Simulation summary

With HSE, we obtain for trigonal Ti₃VC₂P₂ (space group P3̄m1, no. 164) (+3.6% [0001] uniaxial strain) a N(E) within ~0.4 eV of EF of 0.349 states/eV per atom, a strain energy of 14.81 meV/atom and an applied uniaxial stress (σ > 0 for tension) of 10.92 GPa.

Calculations on Ta7VAu4 (space group I4mm) with r²SCAN yield a N(E) within ~0.4 eV of EF of 0.672 states/eV per atom.

Calculations on monoclinic Zr₃W₃C₅ (space group Cm, no. 8) ((001) in-plane biaxial strain of -1%) with LAK yield a N(E) within ~0.4 eV of EF of 0.351 states/eV per atom.

With GGA-PBEsol, we obtain for Ta5NbMo6 (space group Immm) (-4.5% biaxial strain in the (100) plane) a N(E) within ~0.4 eV of EF of 0.640 states/eV per atom, a strain energy of 87.05 meV/atom and an average in-plane stress (σxx + σyy)/2 (tensile > 0) of -20.63 GPa.

With r²SCAN+D3(BJ), we obtain for trigonal VPt₂S₂Se₄ (space group P3m1, no. 156) (treated as non-magnetic) a N(E) within ~0.4 eV of EF of 0.385 states/eV per atom and an energy relative to the ferromagnetically initialized configuration of 329.7 meV per V atom.

Calculations on rhombohedral TiZn₇ (space group R3̄m, no. 166) (lattice fixed to that of MnZn₇) with r²SCAN yield a N(E) within ~0.4 eV of EF of 0.501 states/eV per atom.

Calculations on monoclinic Co₂Cu₅Ni₅ (space group C2/m, no. 12) (+1.5% biaxial strain in (001), no Poisson relaxation) with HSE (remark: doubtful: the average over energy may be far from the value at the Fermi level itself, and can even change the other way) yield a N(E) within ~0.4 eV of EF of 0.271 states/eV per atom.

With MS-PBEl, we obtain for ZrPdSb (space group Pnma) a N(E) within ~0.4 eV of EF of 0.476 states/eV per atom.

Calculations on TiNbAl6 (space group Cmme) with r²SCAN yield a N(E) within ~0.4 eV of EF of 0.289 states/eV per atom.

Calculations on monoclinic Au₃AlSbP (space group P2₁/m, no. 11) with HSE yield a N(E) within ~0.4 eV of EF of 0.279 states/eV per atom.

With rev-vdW-DF2, we obtain for MnN2Se2 (space group C2/m) (spins 120° spiral) a N(E) within ~0.4 eV of EF of 0.416 states/eV per atom and a maximum local spin moment of 2.712 Bohr magnetons.

Calculations on orthorhombic PbRuO₃ (space group Pnma, no. 62) (at 2 GPa) with r²SCAN yield a N(E) within ~0.4 eV of EF of 0.351 states/eV per atom, a spin polarization near the Fermi level of -64.20 % and a maximum local spin moment of 1.205 Bohr magnetons.

With r²SCAN, we obtain for monoclinic Ba₂Nb₃O₈ (space group C2/m, no. 12) a N(E) within ~0.4 eV of EF of 0.344 states/eV per atom.

With GGA-PBEsol, we obtain for SnMo3S2Se6 (space group P3m1) a N(E) within ~0.4 eV of EF of 0.195 states/eV per atom.

With MS-PBEl, we obtain for PtSbS (space group P213) (at 4 GPa) a N(E) within ~0.4 eV of EF of 0.404 states/eV per atom.

Calculations on monoclinic Ca₂Ag₇AuP₄ (space group Pm, no. 6) (+2.4% biaxial strain in (001), no Poisson relaxation) with r²SCAN yield a N(E) within ~0.4 eV of EF of 0.146 states/eV per atom, a strain energy of 11.80 meV/atom and an average in-plane stress (σxx + σyy)/2 (tensile > 0) of 4.049 GPa.